Calculated properties

Task: estimate the r²SCAN result for NaBO$_{2}$ (R$\bar{3}$c) (gap: HSE06, wavelength: 589, thickness: 500).
Answer: calculated Kane energy at the minimum direct band gap 0.02 eV